| formula | symmetry | case | functional | remark | result |
|---|---|---|---|---|---|
| Ba2 Br3 Cl4 Cs4 I1 | Amm2 | - | GGA-PBEsol | - | formation energy from the elements -2.12 eV atom⁻¹ |
| Ba1 Ni1 O2 | Cmcm | Au_{Ni}, 1 in every 8 substituted | r²SCAN | - | total magnetic moment per cell 1.001 Bohr magnetons; highest spin magnetic moment among all atomic sites 0.200 Bohr magnetons |
| C40 titanium disilicide | - | Ta_{Ti}, doped with 16.7% tantalum | r²SCAN | - | a-axis length 4.721 Å; c lattice constant 6.557 Å; average distance from the dopant site to its 10 nearest neighbors 2.683 Å; change in average atomic volume 0.515 % |
| dinickel germanide | P63/mmc | Cr_{Ge}, doped with 8.33% chromium | HSEsol | doubtful: the cells may be in different spin or electronic states, so their differences needn't come from the stated change | density of states N(E) averaged over approximately E_F ± 0.4 eV 0.374 states/eV per atom; total magnetic moment per cell 6.608 Bohr magnetons |
| Ca2MgGa3Al4 | P-4m2 | neutral Al-on-Ca antisite, 30-atom cell | HSE12 | - | density of states N(E) averaged over approximately E_F ± 0.4 eV 0.225 states/eV per atom |
| As1 S3 Sc4 | I4/mmm | (100)-oriented surface, thickness t = 5.2 Å | GGA-PBEsol | - | specific surface energy 0.62 J/m2 |
| Ge1 Ni1 Pt5 Si2 | Amm2 | (010)-oriented surface, thickness t = 17.3 Å | HISS | doubtful: it includes the strain energy of another functional's geometry | specific surface energy 1.80 J/m2 |
| LaCu2P2 | P4/nmm | (100) surface, 6.3 Å film | GGA-PBEsol | - | specific surface energy 1.02 J/m2 |
| Rh7 Ti1 | Fm-3m | neutral Rh_{Ti}, 32-atom simulation cell | r²SCAN | - | avg. 1NN radial relaxation around the defect (+ outward, − inward) 0.000 Å; maximum host-atom displacement 0.006 Å |
| monoclinic magnesium tungstate | - | Sr_{W}, 1 in every 8 substituted | DFT-LDA | doubtful: it includes the strain energy of another functional's geometry | substitution energy E_sub 9.74 eV |
| Gd1 I1 S1 | - | Bi_{S} in a sheet, 1 in every 12 substituted | GGA-PBEsol | doubtful: the run may have ended in a false, metastable or unconverged electronic or spin state | total magnetic moment per cell 85 Bohr magnetons |
| L12 TiAl3 | Pm-3m | Mo substituting for Ti, 1 in 8 | GGA-PBEsol | doubtful | substitution energy E_sub 1.21 eV |
| InAlAsSb | R3m | (11-20) surface, 10.8 Å film | HSE | - | specific surface energy 0.48 J/m2 |
| TiAl5 | C2/m | (010) surface, 8.5 Å film | v2-sregTM | - | work function Φ 3.96 eV |
| Mg1 Pb2 S2 Se1 | I4/mmm | neutral Pb_{i}, 30-atom simulation cell | M11 | doubtful | calculated width of the largest electronic gap close to E_F 4.653 eV |
| Cu1 P2 Zr1 | P4/nmm | (100)-oriented surface, thickness t = 5.3 Å | BLYP | - | density of states N(E) averaged over approximately E_F ± 0.2 eV 0.527 states/eV per atom |
| In2Ga3P3As2 | Cm | Cd substituting for Ga (site 2 of 3), 1 in 9 | r2SCAN+D3(BJ) | doubtful | substitution energy E_sub 1.04 eV |
| SrLaCuTe3 | P21/m | - | r2SCAN-L | doubtful: it includes the strain energy of another functional's geometry | formation energy from the elements -1.40 eV atom⁻¹ |
| Cl5 Cs2 Mo1 O1 | I4mm | (100)-oriented surface, thickness t = 7.2 Å | HSE12s | - | net magnetic moment μ 0.11 μB/atom |
| Bi2 In1 Sb3 Te9 | P3m1 | neutral F_{i}, 45-atom simulation cell | PBE0 | doubtful | total magnetic moment per cell 1 Bohr magnetons |
| In1 Ti8 | I4/mmm | (100)-oriented surface, thickness t = 8.9 Å | r2SCAN+D3(BJ)-ATM | - | work function Φ 3.25 eV |
| Br4 Ca1 Rb2 | C2/m | (010)-oriented surface, thickness t = 10.8 Å | HSE | - | VBM depth below vacuum 6.78 eV |
| Ba1 Co1 O2 | P3121 | (10-10)-oriented surface, thickness t = 6.6 Å | HSE | - | net magnetic moment μ 0.75 μB/atom |
| Ga1 Pt4 Sn1 | P4/mmm | - | rev-vdW-DF2 | - | density of states N(E) averaged over approximately E_F ± 0.4 eV 0.355 states/eV per atom |
| Au3 Bi2 Sb1 | - | (100)-oriented slab, thickness ≈ 14 Å, indexed as {11-20} in the underlying hexagonal cell, Pb substituted for the outermost Bi | v2-sregTM | - | work function Φ 4.03 eV |
| Al1 As4 Ga1 Mg1 Sn1 | I-4 | - | HSE | - | volume per atom 25.0 Å³ per atom |
| AgSn2Se3 | Immm | (010) surface, 5.7 Å film | r²SCAN | - | work function Φ 4.83 eV |
| Ni1 Si1 Ta1 | R-3m | Zn_{Si}, 1 in every 8 substituted | r2SCAN-L | - | density of states N(E) averaged over approximately E_F ± 0.4 eV 0.575 states/eV per atom |
| As1 O6 Pb1 Pt1 | P312 | neutral V_{O}, 27-atom simulation cell | r²SCAN | - | density of states N(E) averaged over approximately E_F ± 0.4 eV 0.235 states/eV per atom |
| Ge1 Ru1 Sc2 Si1 | C2/m | (010)-oriented surface, thickness t = 6.1 Å | HISS | - | work function Φ 4.08 eV |
| Cu1 Ga1 Mn1 | - | (11-20)-oriented slab, slab thickness of about 8 Å | HISS | - | net magnetic moment μ 1.37 μB/atom |
| PaO2 | Fm-3m | - | GGA-PBEsol | - | density of states N(E) averaged over approximately E_F ± 0.2 eV 0.926 states/eV per atom; average electron speed at the Fermi level 1.960 10⁵ m/s |